DFT results

optB88-vdW//r²SCAN+rVV10 run on α-cristobalite SiO2(101) with 4.9 Si-H per nm², reaction Si-H* + MoCl5 → Si-Cl* + MoHCl4, 1.63 nm² cell (remark: r2SCAN+rVV10 missed its lab check on barriers) finished: Ea from the adsorbed state = 0.88 eV, apparent activation energy relative to the separated reactants = 0.29 eV